Ag2 As3 Cu1 Sr3 [R32, No. 155], -2% biaxial strain in the (10-10) plane
functional: r²SCAN
lowest optical phonon at the zone centre (negative if imaginary): 69.90 cm⁻¹

Cl6 Cs1 Sn1 Tl1 [P312, No. 149]
functional: PET-MAD-S 1.6+D3(BJ) (machine-learned potential)
lowest optical phonon at the zone centre (negative if imaginary): -38.87 cm⁻¹

Mg2CdHgTe4 [P3m1], +2% biaxial strain in the (0001) plane, other dimensions held
functional: SevenNet-l3i5+D3(BJ) (machine-learned potential)
lowest optical phonon at the zone centre (negative if imaginary): 20.33 cm⁻¹

C1 Cd1 N2 [R-3m, No. 166], +3.6% shear strain between [11-20] and [1-100]
functional: LDA
lowest optical phonon at the zone centre (negative if imaginary): 192.3 cm⁻¹
mean electronic relative permittivity: 4.711
long-wavelength refractive index (mean over directions): 2.171